* corundum-type Tl2O3, neutral missing thallium atom (v_Tl), 30-atom cell: PBE mean radial displacement of the defect's first coordination shell (positive outward) 0.225 angstrom, largest displacement of a host atom 0.274 angstrom